Calculations on monoclinic LiMgBO₃ (lithium magnesium borate) (No. 15) with DFT-PBEsol yield a mean distance from the Li site to its 8 nearest neighbours of 2.328 Å.